Simulation summary

| Compound | Space group | System | Method | Unit cell dimension a [angstrom] | Unit-cell edge length c [angstrom] | Density ρ [g/cc] | Nearest-neighbor distance averaged over all atoms [angstrom] | Minimum first-shell coordination distance d<sub>min</sub> of S [angstrom] | Longest center-to-vertex distance in the S coordination polyhedron [angstrom] |
|---|---|---|---|---|---|---|---|---|---|
| Sn<sub>2</sub>S<sub>3</sub>Se | P3m1 | -1.2% isotropic strain within the (0001) plane | PBE+D3(BJ) | 3.663 | 11.89 | 4.957 | 2.599 | 2.579 | 2.587 |